First-principles data

monoclinic HfO$_2$, Li$_{\mathrm{i}}$–N$_{\mathrm{O}}$ center, charge +1, spin 1/2, on the O site with 3 Hf at a mean 2.08 Å, about C1 symmetry, nucleus: Hf with 6 O at 2.05 to 2.24 Å and 1 N at 2.14 Å, 2.14 Å from the atom with the most spin by DD-PBE0 on HSE06 geometries (remark: this charge is never the stable one; the isotropic part lacks core polarization) => ¹⁷⁷Hf isotropic hyperfine parameter a$_{iso}$ -11.7 MHz, ¹⁷⁷Hf anisotropic hyperfine parameter b (A∥ = a + 2b) 1.59 MHz